Compound; Symmetry; Case; Theory; Remark; Result
vanadium on Mo's site beside a vacancy of Te in free-standing monolayer 2H-MoTe2; -; -; HSE06 hybrid DFT; such sites, shapes and spins missed their lab check; "shortest V–Te bond length, charge state +1 2.61 angstrom; q_Bader(V), charge state +1 1.06 e; shortest V–Te bond length, charge state 0 2.62 angstrom; q_Bader(V), charge state 0 1.05 e; shortest V–Te bond length, charge state -1 2.56 angstrom; q_Bader(V), charge state -1 1.04 e"
zinc-blende CdTe; F-43m; vanadium (V, which isn't a vacancy) on Cd's site; r²SCAN+rVV10; -; "d_min(V–Te), q = 0 2.74 angstrom; V dopant offset from the lattice site at q = 0 0.11 angstrom"